Calculated properties

HSE06 on r2SCAN geometries predicts that a Ga atom (bonded to 4 O; 3.74 Å from the defect) at an O vacancy (charge 0; the missing O was bonded to 3 In and 1 Zn; nearest metals In at 1.7 Å, Zn at 1.7 Å, In at 2.3 Å, In at 2.6 Å and Ga at 3.6 Å) in InGaZnO4 with an amorphous structure (remark: such values missed their lab check; a learned potential made the glass; the sign means little, as η is near 1) has a ⁷¹Ga NMR quadrupolar coupling parameter C_Q of 9.5 MHz.